AsPSe10Ti2Tl2 (Cm) by rev-vdW-DF2 → average volume per atom 27.5 Å^3/atom
ordered Ta0.5Nb0.5N (Imm2), (100) face, 5.9 Å film by rev-vdW-DF2 → N(E) within ~0.2 eV of EF 0.630 states/eV per atom